{"compound": "2H-molybdenum disulfide", "space_group": "#194", "system": "Ca-on-Mo substitution (Ca_{Mo})", "method": "HSE06 hybrid DFT", "Ca–S nearest-neighbour bond length for charge 0 [Å]": 2.58, "off-centre displacement of the Ca atom at charge 0 [Å]": 0.00, "Ca–S nearest-neighbour bond length for charge -1 [Å]": 2.58, "off-centre displacement of the Ca atom at charge -1 [Å]": 0.02}